First-principles data

According to DFT (r2SCAN), orthorhombic AlGaB4 in Immm, orthorhombic has an electronic DOS in a window of about ±0.4 eV centered on the Fermi energy of 0.126 states/eV per atom and a ΔH_mix relative to AlB2 (P6/mmm) and GaB2 (P6/mmm) of 18.46 meV/atom.
At the OFR2 level, Sc6Al2N in Fm-3m shows an electronic DOS in a window of about ±0.4 eV centered on the Fermi energy of 0.850 states/eV per atom.
At the DFT (PBEsol) level, YCuMnGe2 in I-4m2 shows an electronic DOS in a window of about ±0.4 eV centered on the Fermi energy of 0.547 states/eV per atom, a spin polarisation near the Fermi level of -20.17 % and a largest on-site spin moment of 2.891 μ_B.
At the HSE12s level, neutral H at an interstitial site (H_i) in triclinic LaNiCu11 in P-1, triclinic (calculated in a cell of 26 atoms) shows an electronic DOS in a window of about ±0.4 eV centered on the Fermi energy of 0.263 states/eV per atom.
According to DFT (LDA), an Au substitutional on Ti (AuTi) in Ti2ZnN MAX phase (doped with 6.25% gold) has an electronic DOS in a window of about ±0.4 eV centered on the Fermi energy of 0.554 states/eV per atom.
At the DFT (r2SCAN) level, a neutral Ag-on-Bi antisite (AgBi) in trigonal Sr2Ag2PBi in P3m1, trigonal (calculated in a cell of 24 atoms) shows an electronic DOS in a window of about ±0.4 eV centered on the Fermi energy of 0.240 states/eV per atom.
At the DFT (LDA) level, an As substitutional on Ge (AsGe) in tetragonal Ru4GeSi3 in P4/mmm, tetragonal (1 of 4 replaced) shows an electronic DOS in a window of about ±0.4 eV centered on the Fermi energy of 0.226 states/eV per atom.
At the hybrid DFT (HSE06) level, tetragonal RuCoNiAl3 in P4mm, tetragonal shows an electronic DOS in a window of about ±0.4 eV centered on the Fermi energy of 0.215 states/eV per atom.
At the optB88-vdW level, Al5N2PSb2 in Imm2 shows an electronic DOS in a window of about ±0.4 eV centered on the Fermi energy of 0.208 states/eV per atom.
According to DFT (r2SCAN), a Se substitutional on Te (SeTe) in tetragonal Pd5Ag2Te in I4mm, tetragonal (1 of 4 replaced) has an electronic DOS in a window of about ±0.4 eV centered on the Fermi energy of 0.429 states/eV per atom.
According to DFT (LDA), triclinic Nb4GeSe8 in P-1, triclinic has an electronic DOS in a window of about ±0.4 eV centered on the Fermi energy of 0.525 states/eV per atom.
At the optB86b-vdW level, a neutral Zr-on-Nb antisite (ZrNb) in tetragonal Zr2Nb in P4/nmm, tetragonal (calculated in a cell of 24 atoms) shows an electronic DOS in a window of about ±0.4 eV centered on the Fermi energy of 1.497 states/eV per atom.